Computed values

Within rev-vdW-DF2, SiI2N(C(CH3)(NCH3))(CH3) on the NiSi(111) surface terminated by both Ni and Si (remark: this method missed its lab check; some starts fell apart, so it may be short-lived) is found to have a formation energy (against CH4(g), NH3(g), SiH4(g), HI(g) and H2(g)) of -0.08 eV.
hydrogen-occupied oxygen vacancy (one H) in a-In-Ga-Zn-O, metal atomic ratio In:Ga:Zn = 5:1:3 (average over sites, Fermi energy at the conduction band bottom, with respect to ½O2 and ½H2) was studied in DD-PBE0 (remark: a learned potential made the glass; not checked against measurements; some of its traps are shallow in r2SCAN, and may ionise in a larger cell), where its formation energy (charge -1) equals 4.60 eV.
substitutional F at the O site in a-InGaZnO with In:Ga:Zn = 3:1:1 (parent site O, CN = 3: Ga 1.83 Å, In 2.07 Å, In 2.20 Å, Fermi level: CBM, references: ½F2, ½O2) was studied in r²SCAN (remark: a learned potential made the glass; not checked against measurements; one site in one model), where its formation energy (charge +1) equals -1.27 eV.
CF3C(O)2CHC(CF3)O on Ir(111) was studied in optB88-vdW//rev-vdW-DF2 (remark: the same calculation in rev-vdW-DF2 missed its lab check), where its formation energy (against H2O(g), CH4(g), HF(g) and H2(g)) equals 8.83 eV.